Calculated properties

(010)-oriented orthorhombic In3AsSb2 surface (Imm2, No. 44), 6.9 Å thick layer
functional: PBE0+D3(BJ)
IP: 5.45 eV

(11-20)-oriented beta-sodium disulfide surface, 9.0 Å thick layer
functional: LDA
IP: 3.97 eV

(10-10)-oriented hexagonal gallium(III) nitride surface, 11.2 Å thick layer
functional: r²SCAN+D3(BJ)
IP: 5.91 eV
experiment: GaN (P63mc): ionisation energy = 7.5 eV (p-type; sum of electron affinity and band gap)

(010)-oriented orthorhombic gallium aluminum arsenide Ga2AlAs3 surface (Imm2, No. 44), 6.0 Å thick layer
functional: GGA-PBEsol
IP: 5.25 eV

germanium monotelluride (GeTe), thin (100)-oriented layer, ~12 Å thick
functional: LDA
IP: 4.60 eV

(11-20)-oriented trigonal Al2AsSb surface (P3m1, No. 156), 8.4 Å thick layer
functional: HSE06@PBE
IP: 5.44 eV

trigonal zinc silicon phosphide (ZnSiP2) (P3m1, No. 156), (11-20) slab, 3.7 Å thick layer
functional: GGA-PBE
IP: 5.75 eV

(100)-oriented orthorhombic SiGe surface (Pmna, No. 53), 6.0 Å slab, dangling bonds saturated with H
functional: HSE06@PBE
IP: 5.11 eV

ScSbSeTe2, neutral antisite tellurium on the antimony sublattice in a sheet, 35 atoms per supercell
functional: HSEsol
remark: doubtful
IP: 5.33 eV

Bi2O3 (P-421c), (001) surface, 8.3 Å film
functional: GGA-PBEsol
IP: 6.29 eV

phosphorus (P), substitutional germanium in a sheet, substituted fraction x = 1/32
functional: WC
IP: 5.53 eV

Mg2BrCl3, nanosheet
functional: HSE06@PBE
remark: doubtful
IP: 7.49 eV